Calculated properties

## Y2Si2O7 (amorphous), one triplet O2 molecule, at one cell's bottleneck, in a ring of 2 Y, 4 Si and 6 O atoms, centred 1.34 Å from the nearest atom of the undisturbed glass, closest contact O to O 2.39 Å, at the transition state
r2SCAN+rVV10 results
remark: a learned potential made the glass; bonds of the glass change; the search can miss sites where the gas takes an electron or reacts; a lower path may be missing
net AIM charge on the molecule: -0.13 e
molecular spin moment ratio μ_mol/μ_free: 0.93
intramolecular bond distance: 1.232 Å
largest single-atom displacement of the glass network: 1.42 Å
ΔE_strain of the amorphous host: 1.69 eV
residual deformation energy of the host after guest removal: 0.54 eV

## GeS2 (amorphous), one NH3 molecule, lowest-energy interstitial site of one cell, centre 2.07 Å from the nearest pristine host atom, shortest contact with the host N···Ge 1.98 Å, static configuration
r2SCAN+rVV10 results
remark: a learned potential made the glass; bonds of the glass change
net AIM charge on the molecule: 0.14 e
maximum bond length in the molecule: 1.040 Å
largest single-atom displacement of the glass network: 1.21 Å
ΔE_strain of the amorphous host: 0.96 eV
residual deformation energy of the host after guest removal: 0.42 eV

## borosilicate glass with an atomic ratio B:Si = 4:15 (modeled as Si30B8O72), one triplet O2 molecule, static geometry at the minimum-energy site of one simulation cell, centre 3.38 Å from the closest atom of the guest-free glass, closest contact O···O = 3.15 Å
r2SCAN+rVV10 results
remark: the glass is a bond-switching model; the search can miss sites where the gas takes an electron or reacts
net AIM charge on the molecule: -0.01 e
molecular spin moment ratio μ_mol/μ_free: 1
intramolecular bond distance: 1.225 Å
largest single-atom displacement of the glass network: 0.06 Å
ΔE_strain of the amorphous host: 0.00 eV

## TiO2 (amorphous), one N2 molecule, lowest-energy interstitial site of one cell, centre 2.07 Å from the nearest pristine host atom, shortest contact with the host N···Ti 2.43 Å, static configuration
r2SCAN+rVV10 results
remark: a learned potential made the glass
net AIM charge on the molecule: -0.08 e
intramolecular bond distance: 1.112 Å
largest single-atom displacement of the glass network: 0.44 Å
ΔE_strain of the amorphous host: 0.54 eV